Computed values

## Ge2NiPt (Pmc21)
r2SCAN meta-GGA results
mean density of states in a window of roughly ±0.2 eV centred on E_F: 0.258 states/eV per atom